Simulation summary

- rock-salt ThS: PBEsol electrical resistivity of a square nanowire 8 nm wide at 300 K 16.3 μΩ-cm
- La3VC3 (space group Cmcm): r²SCAN density ρ 6.17 g/cm³, signed distance to the hull of all other phases (positive above) 125 meV/atom, cohesion energy 5.85 eV atom⁻¹, total DOS at the Fermi energy 0.26 per eV per atom
- Cs6WO6 (space group R-3): Boltzmann equation in r2SCAN average lattice thermal conductivity at 300 K from the Boltzmann transport equation with r2SCAN 1.24 W/m·K, max/min LTC anisotropy at 300 K (DFT-r2SCAN + BTE) 1.45, minimum over directions of the lattice thermal conductivity κl at 300 K from r2SCAN Boltzmann transport 0.95 W/m·K
- HgZrO3 (space group C2/m): r²SCAN ε_inf 4.34